We ran LAK on r2SCAN geometries on an In atom (neighbours O at 2.04, 2.07, 2.13 and 2.15 Å; nearest metal Zn at 3.14 Å; 2.51 Å from the defect) at an O vacancy with one H 4.2 Å away (charge 0; as H on metal; the missing O was bonded to 1 In and 2 Ga; the metals nearest to the vacant site are In at 1.9 Å, Zn at 2.0 Å, In at 2.4 Å, In at 2.5 Å and Ga at 3.4 Å) in amorphous In-Ga-Zn oxide (In:Ga:Zn = 4:1:1) (remark: a learned potential made the glass; the structure isn't a minimum in HSE06; this form is never the stable one in HSE06) and found that its local s spin magnetization inside the PAW sphere is -0.003 electrons, its spin-up minus spin-down p occupancy of the atom's PAW sphere is -0.002 electrons and its n_d↑ − n_d↓ in the atom's PAW sphere is 0.005 electrons.
When an In atom (neighbours O at 2.09, 2.09, 2.10, 2.12 and 2.27 Å; nearest metal Zn at 3.25 Å; 4.39 Å from the defect) at an O vacancy holding one H (charge 0; as H on metal; the missing O was bonded to 1 In, 2 Ga and 1 Zn; nearest metals Ga at 1.9 Å, Zn at 2.1 Å, Ga at 2.5 Å, In at 2.7 Å and Ga at 3.3 Å) in a-InGaZnO (In:Ga:Zn = 2:3:1) is calculated with LAK on r2SCAN geometries (remark: a learned potential made the glass; it may ionize in a larger cell; this form is never the stable one in HSE06), the local s spin magnetization inside the PAW sphere is 0.011 electrons, the spin-up minus spin-down p occupancy of the atom's PAW sphere is 0.004 electrons and the n_d↑ − n_d↓ in the atom's PAW sphere is 0.000 electrons.
We ran LAK on r2SCAN geometries on an O atom (neighbours Ga at 1.84 Å (which has 4 O), In at 2.13 Å (4 O), In at 2.19 Å (6 O); 3.82 Å from the defect) at an O vacancy holding one H (charge 0; as H on metal; the missing O was bonded to 2 In and 1 Zn; nearest metals Zn at 1.8 Å, In at 2.2 Å, In at 2.3 Å, Zn at 2.9 Å and Ga at 3.5 Å) in amorphous In-Ga-Zn oxide (In:Ga:Zn = 2:1:2) (remark: a learned potential made the glass; it may ionize in a larger cell; this form is never the stable one in HSE06) and found that its local s spin magnetization inside the PAW sphere is 0.010 electrons and its spin-up minus spin-down p occupancy of the atom's PAW sphere is 0.064 electrons.
When an O atom (neighbours Ga at 1.87 Å (which has 3 O), Ga at 1.94 Å (3 O), Zn at 2.21 Å (4 O), In at 2.34 Å (5 O); 2.79 Å from the defect) at an O vacancy holding one H (charge 0; as H on metal; the missing O was bonded to 1 In and 2 Ga; nearest metals Ga at 1.8 Å, Ga at 2.2 Å, In at 2.4 Å, In at 3.2 Å and In at 3.7 Å) in a-InGaZnO₄ cooled at a rate of 3 × 10¹² K/s is calculated with HSE06 on r2SCAN geometries (remark: a learned potential made the glass; it may ionize in a larger cell; this form is never the stable one in HSE06), the local s spin magnetization inside the PAW sphere is 0.008 electrons and the spin-up minus spin-down p occupancy of the atom's PAW sphere is 0.041 electrons.